DFT results

| Formula | Symmetry | Method | Remark | Magnetization M [μB per atom] |
|---|---|---|---|---|
| Ca(BF4)2 | Pnma | r2SCAN meta-GGA | - | 0.00 |
| tetragonal Ag<sub>5</sub>Mg<sub>3</sub> | P-4m2, tetragonal | DFT-LDA | - | 0.00 |
| Ra4Pt2Se | R-3m | r2SCAN+rVV10 | - | 0.00 |
| hexagonal InTe<sub>3</sub>W<sub>3</sub> | P6<sub>3</sub>/m, hexagonal | r2SCAN meta-GGA | - | 0.00 |
| cubic Co<sub>15</sub>Ga<sub>16</sub>Hf | Fm-3m, cubic | r2SCAN meta-GGA | - | 0.06 |
| rhombohedral AlO<sub>6</sub>PaPb<sub>2</sub> | R3, rhombohedral | r2SCAN meta-GGA | - | 0.00 |
| trigonal BaPtRa | P3m1, trigonal | r2SCAN+rVV10 | - | 0.00 |
| tetragonal Ge<sub>11</sub>Sc<sub>16</sub>Se | P-4, tetragonal | r2SCAN meta-GGA | the magnetic order is undecided | 0.07 |
| rhombohedral AlInMgO<sub>6</sub>Si | R3, rhombohedral | r2SCAN meta-GGA | - | 0.00 |
| KBa2O(PO4) | I4/mcm | r2SCAN meta-GGA | - | 0.00 |
| tetragonal As<sub>2</sub>Ti | I4/mcm, tetragonal | r2SCAN meta-GGA | - | 0.00 |
| HfPt5Ge | P4/mmm | r2SCAN meta-GGA | - | 0.00 |
| Sr3Ag9S8 | P-3m1 | r2SCAN meta-GGA | - | 0.00 |
| CaFe2(PO4)2(OH) | Pbam | r2SCAN+U | - | 0.00 |
| Mg2InPN4 | I-42m | r2SCAN+rVV10 | - | 0.00 |
| hexagonal Ga<sub>3</sub>Ir<sub>2</sub>La | P6/mmm, hexagonal | r2SCAN meta-GGA | - | 0.00 |
| hexagonal C<sub>3</sub>Hf<sub>2</sub>Nb | P6<sub>3</sub>mc, hexagonal | r2SCAN meta-GGA | - | 0.00 |
| tetragonal Ca<sub>4</sub>SiTe<sub>2</sub> | I-42d, tetragonal | r2SCANh | - | 0.00 |
| triclinic B<sub>2</sub>O<sub>5</sub>Tl<sub>2</sub>Zn | P1, triclinic | r2SCAN meta-GGA | - | 0.00 |
| monoclinic CoPt<sub>2</sub> | C2/m, monoclinic | r2SCAN meta-GGA | the magnetic order is undecided | 0.88 |
| tetragonal AlFePt<sub>2</sub> | P4/mmm, tetragonal | r2SCAN meta-GGA | - | 0.00 |
| LaNd2Ir | Pnma | r2SCAN meta-GGA | 4f moments left out | 0.13 |
| tetragonal Ba<sub>4</sub>Nb<sub>12</sub>O<sub>19</sub> | I4/mmm, tetragonal | r2SCAN meta-GGA | - | 0.00 |
| trigonal Hf<sub>6</sub>K<sub>2</sub>N<sub>3</sub>S<sub>6</sub> | P-31m, trigonal | r2SCAN meta-GGA | - | 0.00 |
| Mg3Ge2O5(OH)4 | P31m | r2SCAN+rVV10 | - | 0.00 |
| hexagonal Cs<sub>2</sub>Ge<sub>2</sub>Pd<sub>9</sub>Si<sub>2</sub> | P-62m, hexagonal | r2SCAN meta-GGA | - | 0.00 |
| hexagonal antiperovskite Ba<sub>3</sub>NSb | - | r2SCAN meta-GGA | - | 0.00 |
| RaBa(O2)2 | Pnma | r2SCAN+rVV10 | - | 0.00 |
| tetragonal Cs<sub>3</sub>KLi<sub>2</sub>O<sub>8</sub>P<sub>2</sub> | P-4, tetragonal | r2SCAN meta-GGA | - | 0.00 |
| trigonal Ag<sub>2</sub>In<sub>6</sub>Ni | P-3m1, trigonal | r2SCAN meta-GGA | - | 0.00 |
| Tl2Ca(CN2)2 | P-3m1 | r2SCAN+rVV10 | - | 0.00 |
| cubic Al<sub>3</sub>CHf<sub>3</sub> | Fd-3m, cubic | r2SCAN meta-GGA | - | 0.00 |